HfNbTi3C5 [R3m] | r2SCAN meta-GGA | lattice constant a 3.135 Å | lattice constant c 38.21 Å
tetragonal Ta3Mo3C4(110) surface [#99], 8.8 Å thick layer | r2SCAN meta-GGA | electron work function 3.88 eV
chalcopyrite copper gallium disulfide [#122], point defect C_S, site fraction 1/16 | Hartree-Fock | calculated energy separation between the highest filled and lowest empty states 6.343 eV
orthorhombic Cs2GeAs2 [#72], point defect Ba_Cs, with 12.5% barium | DFT (PBEsol) (remark: doubtful: the moment doesn't fit the electron count, so bands are partly filled on this k-mesh) | calculated max. energy gap near EF 0.590 eV | calculated energy separation between the highest filled and lowest empty states 0.000 eV